Simulation summary

formula & symmetry & system & theory & remark & electron affinity [eV] \\
\hline
CdHg4S5 & Cm & (010) surface, 6.2 Å film & LDA & - & 4.87 \\
InBP2 & P3m1 & (11-20) surface, 9.0 Å film & r2SCAN & - & 4.16 \\
NaAlSe$_{2}$(110) & I$\bar{4}$2d, #122 & 9.4 Å film & revTPSS & - & 2.66 \\
hafnium germanate (HfGeO$_{4}$) & P2$_{1}$2$_{1}$2, #18 & (001) surface plane, 11.0 Å film & sX-LDA & - & 2.23 \\
copper germanium sulfide (Cu$_{2}$GeS$_{3}$) & Cmc2$_{1}$, #36 & (010) surface plane, 9.6 Å film & HISS & - & 3.86 \\
Mg3WO6 & P21/c & (001) surface, 11.3 Å film & rev-vdW-DF2 & - & 2.94 \\
ordered In$_{0.8}$Al$_{0.2}$N(100) & I$\bar{4}$m2, #119 & 6.9 Å film & PBEsol & doubtful: the cells may differ in a second way, such as a distortion that only some of them made, so their differences needn't come from the stated change & 4.70 \\
SrCaZn2Si2 & P-3m1 & (11-20) surface, 8.4 Å film & PBEsol & - & 2.81 \\